Simulation summary

gaseous Zr(OEt)⁺, triplet, cation of: ethoxozirconium by ωB97X-D3(BJ) → Zr-O internuclear distance 1.813 Å
clean TiN(100), trimethoxy(propyl)silane adsorbed, 1.16 nm² supercell, gas pressure 10 Pa by transition-state theory on optB88-vdW//r2SCAN+rVV10 (remark: not checked against measurements; crowded by its periodic images) → log10 of the equilibrium fractional coverage by the intact molecule at 250 °C, ignoring reactions 0.0